First-principles data

crystal, symmetry, case, theory, remark, result
strontium iron oxide SrFe₂O₆, No. 193, in the SrRu₂O₆ lattice, HSE06, -, maximum local spin moment 3.211 μ_B
Cs₂Eu₂AsSb, No. 99, -, PBEsol, -, maximum local spin moment 6.627 μ_B
hafnium titanium vanadium oxide Hf₂TiVO₈, No. 12, -, r2SCAN, -, maximum local spin moment 1.000 μ_B
CsCrSb₂S₇, No. 5, spin spiral with a rotation angle of 120°, HSE06, -, maximum local spin moment 2.939 μ_B; energy relative to the ferromagnetically initialized state -0.358 meV per Cr atom
cadmium nickel oxide CdNiO₂, No. 47, in the MgNiO₂ lattice, r2SCAN, -, maximum local spin moment 1.574 μ_B
Fe2WCSn, P4/mmm, -, r2SCAN, doubtful, maximum local spin moment 2.234 μ_B; Poisson's ratio (Voigt–Reuss–Hill average) 0.279
manganese carbodiimide (MnCN₂), No. 194, -, r²SCAN+SOC, not the ground state, maximum local spin moment 4.504 μ_B; largest orbital moment magnitude on any atom 0.001 μ_B
SmSF, No. 166, -, r2SCAN, -, maximum local spin moment 5.031 μ_B